Computed values

non-crystalline Ga-Zn oxide of metal composition Ga:Zn = 5:1, Ga atom (bonded to 4 O; 2.27 Å from the defect) at an O vacancy (charge +2; the missing O was bonded to 3 Ga; nearest metals Ga at 2.3 Å, Ga at 2.3 Å, Ga at 2.6 Å, Ga at 2.8 Å and Ga at 3.5 Å)
functional: LAK on r²SCAN geometries
remark: such values missed their lab check; a learned potential made the glass
⁷¹Ga quadrupolar coupling constant C_Q: 40.0 MHz

amorphous InGaZnO4, O atom (bonded to 1 Ga and 2 Zn; 3.81 Å from the defect) at an O vacancy (charge 0; the missing O was bonded to 2 In and 1 Zn; nearest metals In at 1.7 Å, In at 2.0 Å, Zn at 2.6 Å, Ga at 3.4 Å and Ga at 3.7 Å)
functional: HSE06 on r²SCAN geometries
remark: such values missed their lab check; a learned potential made the glass
C_Q(¹⁷O): 4.55 MHz

zirconium–tantalum neutral-atom pair in isolation, vs. Ecm, classical scattering on the repulsive part of V(r), lowest state found
functional: scalar-relativistic LDA
remark: not checked against measurements
transport cross-section σtr at E = 100 eV: 4.73 Å²
transport cross-section σtr at E = 300 eV: 3.17 Å²
transport cross-section σtr at E = 1000 eV: 1.85 Å²
transport cross-section σtr at E = 3000 eV: 1.03 Å²

gas-phase dissociative electron attachment e⁻ + Cu(acac)(C2H4) → Cu(C2H4)⁻ (as loosely held pieces) + acac, acac: acetylacetonato
functional: r²SCAN-D4//ωB97X-D3(BJ)
remark: not checked against measurements
thermodynamic threshold (T = 0 K): 4.13 eV